Within PET-OMat-S (machine-learned potential), SnCaSr [F4̄3m] is found to have a heat of formation of -0.6 eV/atom. SrZrCu2 [P4/mmm] was studied in vdW-DF2, where its heat of formation equals -0.1 eV/atom. In₂CaSe₄ [I422] was studied in BEEF-vdW, where its heat of formation equals -0.9 eV/atom. Within HSE06, Al₄CuCo₃ [P4/mmm] is found to have a heat of formation of -0.4 eV/atom. Within TPSS, V₂NAs [P6₃/mmc] is found to have a heat of formation of -0.8 eV/atom. Ga₂Au₂Se₃Te [C2] was studied in HSE06, where its heat of formation equals -0.4 eV/atom. Within rSCAN, Ti2CuGe [P4/mmm] (remark: doubtful: it includes the strain energy of another functional's geometry) is found to have a heat of formation of -0.4 eV/atom. Within r2SCAN+SOC, Au2Pd2In [C2/m] is found to have a heat of formation of -0.3 eV/atom. CoIrSr₂Si₂ [P4̄m2] was studied in HSE06 (remark: doubtful: it includes the strain energy of another functional's geometry), where its heat of formation equals -0.6 eV/atom. Within LDA, CuPdCaP₂ [I4̄m2] is found to have a heat of formation of -0.8 eV/atom. Within RPA@PBEsol, antiperovskite AlCo₃C (remark: doubtful: it includes the strain energy of another functional's geometry) is found to have a heat of formation of -0.1 eV/atom. TiP-type zirconium monophosphide was studied in PBEsol, where its heat of formation equals -1.5 eV/atom. BiCu₄Pd [F4̄3m] was studied in PBEsol, where its heat of formation equals 0.0 eV/atom. Within optB88-vdW, InAsS₃ [Cmc2₁] is found to have a heat of formation of -0.5 eV/atom. Within PBEsol, Sn₂BaTe₃ [P3̄m1] is found to have a heat of formation of -0.7 eV/atom. Within HSE06, SnZnLiNaSe₄ [Pc] is found to have a heat of formation of -0.9 eV/atom.